monoclinic Ni2MnO2(BO3) (P21/m) by a test of r²SCAN+U's magnetic order (no splitting calculated) -> HSE06-calculated average altermagnetic (AM) splitting of opposite-spin bands 0.000 eV